First-principles data

Q: What does hybrid DFT (HSE06) give for TiCr5 (space group C2/m) (-2.4% biaxial strain in the (010) plane, other dimensions held) (remark: without LO-TO splitting)?
A: The highest-frequency Γ mode without LO–TO splitting is 407 1/cm.

Q: What does PBEsol+DMFT give for Zr2TiHfN4 (space group P3m1)?
A: The calculated bandgap energy is 0.00 eV.

Q: What does SevenNet-l3i5 (machine-learned potential) give for MgBi2F8 (space group C2/m, no. 12)?
A: The formation energy per atom is -2.78 eV per atom.

Task: estimate the WC result for BaPdInGa (space group R3m).
Answer: formation energy per atom -0.58 eV per atom